First-principles data

| Compound | System | Theory | Remark | Result |
|---|---|---|---|---|
| β-Si₃N₄(0001) with surface group densities of 6.0 nm⁻² (OH) and 6.0 nm⁻² (NH) | reaction O-H* + MoOF4 → O-MoOF3* + HF, surface cell area 1.50 nm², p = 10 Pa | transition-state theory on r2SCAN+rVV10 | this method missed its lab check on sticking probabilities; from a constrained structure, not a true saddle; includes a surface proton's move; the slab has a lower form; with estimated vibrations | Arrhenius activation energy of the reaction from the adsorbed state at 250 °C 1.16 eV; log10(A / s⁻¹) for the reaction from the adsorbed state at 250 °C 13.2; decadic logarithm of the rate coefficient in s⁻¹ for reaction out of the adsorbed state at 250 °C 2.0 |
| non-crystalline SiO₂ with 4.1 surface OH groups per square nanometer | reaction [CHO2]* + Mo(CO)6 → [CHO2]Mo(CO)5* + CO at a full inhibitor layer of HCOOH (bound by HCOOH + OH* → CHO2* + H2O; 4.1 per nm²), less one molecule per cell,, surface cell area 1.45 nm², p = 10 Pa | transition-state theory on r2SCAN+rVV10 | not checked against measurements; from a constrained structure, not a true saddle; one patch of a glass that a learned potential made; the slab has a lower form; with estimated vibrations | Arrhenius activation energy of the reaction from the adsorbed state at 250 °C 1.53 eV; log10(A / s⁻¹) for the reaction from the adsorbed state at 250 °C 13.0; decadic logarithm of the rate coefficient in s⁻¹ for reaction out of the adsorbed state at 250 °C -1.8; base-10 logarithm of the reverse rate coefficient in s⁻¹ at 250 °C 7.1; log10 of the reactive sticking probability at 250 °C -10.8 |
| bare ruthenium(0001) | reaction AlMe2(OiPr) → AlMe(OiPr)* + Me* (AlMe2(OiPr) = isopropoxodimethylaluminium) at a full inhibitor layer of aniline (bound by aniline → C6H6N* + ½ H2; 1.9 per nm²), surface cell area 1.57 nm², p = 10 Pa | transition-state theory on r2SCAN+rVV10 | not checked against measurements; with estimated vibrations | Arrhenius activation energy of the reaction from the adsorbed state at 250 °C 0.63 eV; log10(A / s⁻¹) for the reaction from the adsorbed state at 250 °C 13.1; decadic logarithm of the rate coefficient in s⁻¹ for reaction out of the adsorbed state at 250 °C 7.0; base-10 logarithm of the reverse rate coefficient in s⁻¹ at 250 °C 11.2; log10(forward TOF / s⁻¹) at 250 °C, without the back reaction 4.3 |
| bare (100) face of TiN | reaction RuCp2 → C10H9Ru* + H* (by C-H scission, on the surface's metal atoms; RuCp2 = bis(cyclopentadienyl)ruthenium) at a full inhibitor layer of 3-hexyne (bound by hexyne → C6H9* + ½ H2; 2.8 per nm²), surface cell area 1.78 nm², p = 10 Pa | transition-state theory on optB88-vdW//r2SCAN+rVV10 | not checked against measurements; a higher saddle may lie on the way; an unconfirmed saddle; its electronic state is in doubt; with estimated vibrations | Arrhenius activation energy of the reaction from the adsorbed state at 250 °C 2.81 eV; decadic logarithm of the rate coefficient in s⁻¹ for reaction out of the adsorbed state at 250 °C -14.3 |
| (2×1)-O/Mo(110) with 1/2 ML of O at 3-fold sites | reaction aniline → NHPh* + H* (by N-H scission, on the surface's metal atoms), surface cell area 1.12 nm², p = 10 Pa | transition-state theory on r2SCAN+rVV10 | this method missed its lab check on sticking probabilities | Arrhenius activation energy of the reaction from the adsorbed state at 250 °C 0.96 eV; log10(A / s⁻¹) for the reaction from the adsorbed state at 250 °C 12.7; decadic logarithm of the rate coefficient in s⁻¹ for reaction out of the adsorbed state at 250 °C 3.4; base-10 logarithm of the reverse rate coefficient in s⁻¹ at 250 °C -1.2; log10 of the reactive sticking probability at 250 °C -2.4 |
| non-crystalline Al₂O₃ with 7.2 surface OH groups per square nanometer | reaction O-H* + WCl5 → O-WCl4* + HCl at a full inhibitor layer of (dimethylamino)trimethylsilane (bound by SiMe3(NMe2) + H* → SiC3H9* + C2H7N; 2.7 per nm²), surface cell area 1.11 nm², p = 10 Pa | transition-state theory on HSE06-D3(BJ)//r2SCAN+rVV10 | not checked against measurements; from a constrained structure, not a true saddle; one patch of a glass that a learned potential made; the slab has a lower form; with estimated vibrations | Arrhenius activation energy of the reaction from the adsorbed state at 400 °C 1.39 eV; decadic logarithm of the rate coefficient in s⁻¹ for reaction out of the adsorbed state at 400 °C 2.0; base-10 logarithm of the reverse rate coefficient in s⁻¹ at 400 °C 8.8; log10 of the reactive sticking probability at 400 °C -9.2 |
| bare tungsten(110) | reaction Zr(NMe2)4 → C8H23N4Zr* + H* (by C-H scission; Zr(NMe2)4 = tetrakis(dimethylamido)zirconium) at a full inhibitor layer of bis(dimethylamino)dimethylsilane (bound by SiMe2(NMe2)2 → SiC4H12N* + C2H6N*; 1.3 per nm²), surface cell area 1.48 nm², p = 10 Pa | transition-state theory on rev-vdW-DF2//r2SCAN+rVV10 | not checked against measurements; with estimated vibrations | Arrhenius activation energy of the reaction from the adsorbed state at 250 °C 1.39 eV; decadic logarithm of the rate coefficient in s⁻¹ for reaction out of the adsorbed state at 250 °C -5.5; log10 of the reactive sticking probability at 250 °C -19.1 |
| non-crystalline HfO₂ with 6.7 surface OH groups per square nanometer | reaction MoOF4 → MoOF3* + F*, surface cell area 1.19 nm², p = 10 Pa | transition-state theory on rev-vdW-DF2//r2SCAN+rVV10 | this method missed its lab check on sticking probabilities; a higher saddle may lie on the way; includes a rearrangement of the surface; one patch of a glass that a learned potential made; other bonds change too; the adsorbed molecule has a nearly broken bond | Arrhenius activation energy of the reaction from the adsorbed state at 250 °C 0.95 eV; decadic logarithm of the rate coefficient in s⁻¹ for reaction out of the adsorbed state at 250 °C 4.7; log10(forward TOF / s⁻¹) at 250 °C, without the back reaction 4.1 |
| bare copper(111) | reaction RuO4 → RuO4* (between the inhibitors) at a full inhibitor layer of aniline (bound by aniline → C6H6N* + ½ H2; 5.4 per nm²), less one molecule per cell,, surface cell area 1.48 nm², p = 10 Pa | transition-state theory on optB88-vdW//r2SCAN+rVV10 | not checked against measurements; from a constrained structure, not a true saddle; the adsorbed precursor is ionized, so this holds only at about one per cell; the top may be a constrained point on the way into the layer; with estimated vibrations | Arrhenius activation energy of the reaction from the adsorbed state at 250 °C 1.13 eV; decadic logarithm of the rate coefficient in s⁻¹ for reaction out of the adsorbed state at 250 °C 1.1 |